Simulation summary

We ran PBE on a neutral Al vacancy (next to 8 Al and 4 Ni) in NiAl<sub>3</sub> (nickel trialuminide) (Cmmm, orthorhombic) (cell size N<sub>atoms</sub> = 32) and found that its DOS within ~0.4 eV of E<sub>F</sub> is 0.413 states/eV per atom.

We ran LDA+U on ordered Hf<sub>0.5</sub>Ti<sub>0.5</sub>O<sub>2</sub> (010) (P2<sub>1</sub>/m, monoclinic) (d<sub>slab</sub> = 3.6 Å) and found that its conduction band minimum below the vacuum level is 4.09 eV.

When Ta<sub>2</sub>W<sub>2</sub>CN<sub>3</sub> (Imm2, orthorhombic) is calculated with PET-OMat-S (machine-learned potential), the K<sub>0</sub> is 346 GPa.

When ZrPtGe<sub>2</sub> (100) (Pmn2<sub>1</sub>, orthorhombic) (d<sub>slab</sub> = 8.1 Å) is calculated with PET-OMat-S (machine-learned potential), the E<sub>surf</sub> is 1.13 J/m^2.

When an Al atom occupying a Zn lattice site in stannite-type copper zinc tin sulphide (1-in-4 replacement) is calculated with PBE, the unit-cell parameter a is 5.497 angstrom, the cell parameter along the c axis is 10.90 angstrom, the mean distance between the dopant and its 4 nearest neighbours is 2.287 angstrom and the ΔV<sub>atom</sub>/V<sub>atom</sub> is 0.612 %.

We ran revPBE+D3 on Cu2InGaO4 (P-3m1) and found that its calculated widest gap in the density of states around E<sub>F</sub> is 0.529 eV and its calculated energy of the lowest unoccupied state relative to the highest occupied state is 0.529 eV.

We ran PBEsol on Si substituting for P in hexagonal Li3P (P63/mmc) (under +2% of biaxial strain in the (0001) plane, 1 in 18) (remark: doubtful: the moment doesn't fit the electron count, so bands are partly filled on this k-mesh) and found that its calculated widest gap in the density of states around E<sub>F</sub> is 0.460 eV and its calculated energy of the lowest unoccupied state relative to the highest occupied state is 0.000 eV.

We ran PBEsol on ordered Ge<sub>0.5</sub>Si<sub>0.5</sub>O<sub>2</sub> (010) (Cmmm, orthorhombic) (d<sub>slab</sub> = 12.3 Å) and found that its E<sub>surf</sub> is 1.12 J/m^2.